DFT results

Compound  Case  Theory  Remark  Result
uncovered (110) face of molybdenum  band of the C-H stretch of CH3 bonded to C (the higher in wavenumber of 2 such; one mode per cell) at the reacting site after the step ZnEt2 → ZnEt* + Et*, cell covering 1.1 square nanometres  r2SCAN+rVV10  the product may have lower forms  bond length averaged over the stretching bonds 1.092 angstrom; longitudinal Cartesian force constant between the bonded atoms 30.5 eV/Å²
uncovered (111) face of iridium  band of the Ir-O stretch of O bonded to Ir and Mo (2 modes per cell) at the reacting site after the step MoO2Cl2 → MoO2Cl* + Cl*, cell covering 1.0 square nanometres  rev-vdW-DF2  the product may have lower forms  bond length averaged over the stretching bonds 2.135 angstrom
SiO2 (amorphous, surface OH: 4.1 nm⁻²)  band of the O-H stretch of weakly hydrogen-bonded OH bonded to Hf and Si (one mode per cell) at the reacting site before the step (O)2HfCl2* + H2O → (O)2HfCl(OH)* + HCl (earlier: HfCl4 binds at O-H and loses Cl as HCl, then the grafted group loses Cl as HCl to another O-H), cell covering 1.5 square nanometres  rev-vdW-DF2  one small patch, and a learned potential made the glass  bond length averaged over the stretching bonds 0.983 angstrom
β-Si3N4(0001) with 6.0 NH2 and 6.0 NH per nm²  band of the antisymmetric Si-N stretch of N bonded to Hf and two Si (one mode per cell) at the reacting site after the step N-HfCl(NH2)2* + NH3 → N-Hf(NH2)3* + HCl (earlier: HfCl4 binds at N-H and loses Cl as HCl, then NH3 replaces the grafted group's Cl with NH2, releasing HCl (twice)), 1.5 nm² cell  PBEsol  the product may have lower forms  bond length averaged over the stretching bonds 1.704 angstrom
AlN(10-10), with one OH on each top Al and one H on each top N  band of the symmetric N-C stretch of CH3 bonded to N (mixed with the rock of CH3 bonded to N; 3 modes per cell) at the reacting site after the step O-H* + Hf(NMe2)4 → O-Hf(NMe2)3* + HNMe2, 0.9 nm² cell  PBEsol  the product may have lower forms  bond length averaged over the stretching bonds 1.443 angstrom
amorphous InGaZnO4 with 6.9 OH per nm²  band of the O-H stretch of OH bonded to Ga (one mode per cell) at the reacting site before the step O-H* + HfCl4 → O-HfCl3* + HCl, 1.2 nm² cell  r2SCAN+rVV10  one small patch, and a learned potential made the glass  bond length averaged over the stretching bonds 0.961 angstrom; longitudinal Cartesian force constant between the bonded atoms 50.2 eV/Å²
clean α-Al2O3(0001) surface  band of the antisymmetric Al-O stretch of O bonded to three Al and Hf (mixed with the symmetric Hf-O stretch of O bonded to three Al and Hf; Al-O stretch of O bonded to three Al and Hf; the higher in wavenumber of 2 such; one mode per cell) at the reacting site before the step HfCl3* → HfCl2* + Cl* (earlier: HfCl4 dissociates at its bond to Cl), cell covering 1.4 square nanometres  PBEsol  other bonds also changed, which the equation doesn't show  bond length averaged over the stretching bonds 1.810 angstrom
uncovered (111) face of copper  band of the C-O stretch of CO bonded to Mo (the lower in wavenumber of 2 such; 4 modes per cell) at the reacting site after the step Mo(CO)6 → Mo(CO)5* + CO*, cell covering 0.9 square nanometres  r2SCAN+rVV10  the product may have lower forms  bond length averaged over the stretching bonds 1.152 angstrom; longitudinal Cartesian force constant between the bonded atoms 97.3 eV/Å²
uncovered (0001) face of cobalt  band of the Co-O stretch of O bonded to three Co and Mo (mixed with the Mo-O stretch of O bonded to three Co and Mo; one mode per cell) at the reacting site after the step MoOCl4 → MoOCl3* + Cl*, cell covering 0.8 square nanometres  PBEsol  the product may have lower forms  bond length averaged over the stretching bonds 1.986 angstrom
HfO2 (amorphous, surface OH: 6.7 nm⁻²)  band of the O-H stretch of weakly hydrogen-bonded OH bonded to two Hf (the higher in wavenumber of 2 such; 2 modes per cell) at the reacting site after the step O-H* + HfCl4 → O-HfCl3* + HCl, cell covering 1.2 square nanometres  PBEsol  one small patch, and a learned potential made the glass; the product may have lower forms  bond length averaged over the stretching bonds 0.976 angstrom
Si(001)-(2×1) surface terminated with hydrogen except at the reaction site  band of the symmetric Ge-H stretch of GeH2 bonded to Ge and Si (one mode per cell) at the reacting site after the step Ge2H6(g) → Ge2H5* + H* (at the two atoms of one dimer (bare Si and bare Si)), cell covering 2.4 square nanometres  rev-vdW-DF2  the product may have lower forms  bond length averaged over the stretching bonds 1.550 angstrom
clean 2×1-reconstructed Si0.25Ge0.75(001) surface  band of the Si-H stretch of SiH bonded to two Ge and Si (one mode per cell) at the reacting site after the step PH3(g) → PH2* + H* (at the two atoms of one dimer (bare Si and bare Si)), cell covering 2.5 square nanometres  rev-vdW-DF2  the product may have lower forms  bond length averaged over the stretching bonds 1.505 angstrom
clean 2×1-reconstructed Si0.5Ge0.5(001) surface  band of the Si-H stretch of SiH2 bonded to C and Si (2 modes per cell) at the reacting site after the step SiH3CH3(g) → SiH2CH3* + H* (at the two atoms of one dimer (bare Si and bare Si)), cell covering 2.5 square nanometres  r2SCAN+rVV10  the product may have lower forms  bond length averaged over the stretching bonds 1.489 angstrom; longitudinal Cartesian force constant between the bonded atoms 16.2 eV/Å²
uncovered (0001) face of ruthenium  band of the antisymmetric Ru-O stretch of O bonded to two Ru (one mode per cell) at the reacting site after the step RuO4 → RuO3* + O*, cell covering 1.0 square nanometres  r2SCAN+rVV10  the product may have lower forms  bond length averaged over the stretching bonds 1.926 angstrom; longitudinal Cartesian force constant between the bonded atoms 11.1 eV/Å²
Ge(100)-(2×1):H with one H bonded to each Ge of every dimer  band of the Ge-N stretch of N bonded to two C and Ge (mixed with the skeletal bend at N bonded to two C and Ge; the higher in wavenumber of 2 such; one mode per cell) at the reacting site after the step Ge-H* + Hf(NEtMe)4 → Ge-NEtMe* + HfH(NEtMe)3, cell covering 1.3 square nanometres  r2SCAN+rVV10  the product may have lower forms  bond length averaged over the stretching bonds 1.860 angstrom; longitudinal Cartesian force constant between the bonded atoms 14.8 eV/Å²; relative contribution of the named vibration to the band 41 %